{"compound": "MgTiCl6", "space_group": "P-3", "method": "r2SCAN", "energy relative to the R-3 order [meV/atom]": -27.20}
{"compound": "zinc-blende CdSe", "method": "PBEsol", "Poisson's ratio (Hill average)": 0.367, "longitudinal speed of sound in a polycrystal [km/s]": 3.599, "transverse speed of sound in a polycrystal [km/s]": 1.650, "elastic Debye temperature [K]": 181.7, "observed": "CdSe (P63mc): Poisson's ratio 0.37, longitudinal speed of sound 3.86 km/s (single crystal, 300 K, piezoelectrically active mode), Debye temperature 181 K; CdSe (hexagonal, class 6mm, P63mc): transverse speed of sound 1540 m/s (piezoelectrically stiffened shear mode v4D)"}
{"compound": "C12H8AuN5O3", "space_group": "C2", "method": "r2SCAN+D3(BJ)-ATM", "volume [Å³ per atom]": 11.4}
{"compound": "Pt3Al", "space_group": "Pm-3m", "system": "+2% biaxial strain in the (111) plane", "method": "GW (G0W0@PBEsol)", "density of states within about 0.2 eV of the Fermi level [states/eV per atom]": 0.564, "mean Fermi velocity [10⁵ m/s]": 3.827}